First-principles data

We ran hybrid DFT (HSE06) on BiBaLi₄Sb [#10] (remark: doubtful: it includes the strain energy of another functional's geometry) and found that its mixing energy relative to Li₄BaBi₂ and Li₄BaSb₂ in the R3̄m structure is 1.035 meV atom⁻¹.